DFT results

Calculations on an O atom (bonded to 1 In and 3 Zn; 2.46 Å from the defect) at interstitial H (charge -1; as H on metal; nearest metals Zn at 1.6 Å, Ga at 1.7 Å, Zn at 3.0 Å, Zn at 3.2 Å and Ga at 3.3 Å) in amorphous InGaZnO4 with LAK on r²SCAN geometries (remark: such values missed their lab check; a learned potential made the glass; usually not the lowest form at this charge) yield a quadrupole coupling C_Q of ¹⁷O of 2.03 MHz.